Computed values

Q: What does r2SCANh give for Zn$_{2}$HgCdTe$_{4}$ (Pm) (-1.2% biaxial strain in the (001) plane)?
A: The calculated smallest direct gap is 1.389 eV.

Task: estimate the r²SCAN result for 4H-germanium.
Answer: calculated smallest direct gap 0.242 eV

Q: What does PBEsol give for potassium lithium molybdate (I-4) (on the lattice of KLiCrO4)?
A: The calculated smallest direct gap is 4.662 eV.

Q: What does r²SCAN give for BiCuLi$_{2}$S$_{4}$ (Pc)?
A: The calculated smallest direct gap is 0.243 eV.

Task: estimate the r²SCAN result for CdMg$_{3}$RbP$_{3}$ (Pmm2).
Answer: calculated smallest direct gap 1.868 eV

Task: estimate the r2SCAN0 result for MgCu$_{2}$Cl$_{4}$ (Aem2) (at 1 GPa).
Answer: calculated smallest direct gap 3.933 eV

Q: What does GW (G0W0@r2SCAN) give for C$_{8}$H$_{7}$NO$_{2}$ (P2$_{1}$) (at 1 GPa)?
A: The calculated smallest direct gap is 4.596 eV.

Task: estimate the GFN1-xTB (tight binding) result for B2AsP (P-4m2).
Answer: calculated smallest direct gap 1.474 eV

Q: What does SCAN+rVV10 give for NiPtTi$_{2}$Si$_{2}$ (R3m) (-1.2% uniaxial strain along [11-20])?
A: The calculated smallest direct gap is 1.386 eV.

Q: What does r2SCAN0 give for K$_{2}$BrI (P4/mmm)?
A: The calculated smallest direct gap is 6.170 eV.

Task: estimate the r2SCANh result for SnH$_{2}$Br$_{2}$ (C2/c).
Answer: calculated smallest direct gap 4.697 eV

Q: What does LDA give for C$_{17}$H$_{22}$O$_{5}$S (P1)?
A: The calculated smallest direct gap is 3.059 eV.

Task: estimate the evGW0@r2SCAN result for ZnHg$_{2}$PbTe$_{4}$ (R3m).
Answer: calculated smallest direct gap 0.775 eV

Task: estimate the HSE06+D3(BJ) result for C$_{10}$H$_{8}$N$_{2}$ (P2$_{1}$/c).
Answer: calculated smallest direct gap 4.083 eV

Q: What does LDA give for CaSiF6 (R-3)?
A: The calculated smallest direct gap is 8.170 eV.

Task: estimate the HSE06+D3 result for elemental sulfur (P3$_{2}$21) (+1.5% biaxial strain in the (11-20) plane).
Answer: calculated smallest direct gap 3.495 eV, hole mass (harmonic mean over directions) 1.584 m_e, energy relative to the unstrained cell 2.416 meV/atom and mean in-plane stress, positive in tension 1.041 GPa

Task: estimate the r²SCAN result for InB$_{6}$N$_{4}$P$_{3}$ (Imm2).
Answer: calculated smallest direct gap 0.304 eV

Q: What does HSE06 give for CdGeO3 (R-3c)?
A: The calculated smallest direct gap is 2.872 eV.

Task: estimate the HSE06 result for Mg$_{2}$AsN$_{3}$ (Cmc2$_{1}$) (+2.25% shear strain between [100] and [001]).
Answer: calculated smallest direct gap 4.267 eV, median energy of the optical transitions 9.709 eV, energy relative to the unstrained cell 1.668 meV/atom and shear stress 1.991 GPa

Q: What does HSE03 give for VInCd$_{2}$As$_{4}$ (I-4) (+1.5% biaxial strain in the (001) plane) (remark: doubtful: the k-points may have missed a band edge, or a crossing of bands)?
A: The calculated smallest direct gap is 0.836 eV.

Q: What does HSE06 give for Y$_{2}$S$_{2}$Te (P-3m1)?
A: The calculated smallest direct gap is 2.891 eV and the hole mass (harmonic mean over directions) is 0.391 m_e.

Task: estimate the r2SCAN-L result for carbon dioxide-III (+2.4% uniaxial strain along [100]).
Answer: calculated smallest direct gap 7.172 eV

Q: What does HSE06 give for Al3GaBP5 (Cm)?
A: The calculated smallest direct gap is 1.810 eV.

Q: What does HSE06+D3 give for C$_{11}$H$_{24}$Cl$_{6}$Ga$_{2}$Te$_{2}$ (P-1) (at 1 GPa)?
A: The calculated smallest direct gap is 5.058 eV and the hole mass (harmonic mean over directions) is 5.483 m_e.

Q: What does r2SCAN+rVV10 give for titanite-type CaGe$_{2}$O$_{5}$ (C2/c) (+2.4% biaxial strain in the (100) plane)?
A: The calculated smallest direct gap is 2.874 eV.

Task: estimate the HSE06 result for BiScO$_{3}$ (Cc) (+0.75% uniaxial strain along [001]).
Answer: calculated smallest direct gap 3.973 eV

Q: What does HSE06 give for C$_{5}$FeO$_{5}$ (C2/c)?
A: The calculated smallest direct gap is 4.868 eV.

Task: estimate the HSE06@PBE result for SiSn (P6$_{3}$mc).
Answer: calculated smallest direct gap 0.689 eV

Q: What does HSE06 give for KAlTe2 (C2/c)?
A: The calculated smallest direct gap is 3.122 eV, the shear modulus (Hill average) is 6.47 GPa, the Young's modulus (Hill average) is 16.41 GPa, the Poisson's ratio (Hill average) is 0.269, the longitudinal speed of sound in a polycrystal is 2.407 km/s and the transverse speed of sound in a polycrystal is 1.354 km/s.

Task: estimate the CAM-B3LYP result for Rb2GeClBr5 (I4mm) (on the lattice of Cs2GeClBr5).
Answer: calculated smallest direct gap 4.987 eV

Q: What does LDA give for scandium sesquioxide (R-3c)?
A: The calculated smallest direct gap is 4.157 eV.
As measured, Sc2O3 (cubic, Ia-3) has a band gap of 6.0 eV.

Q: What does HSE06+D3(BJ) give for BiInS (C2/m)?
A: The calculated smallest direct gap is 1.007 eV.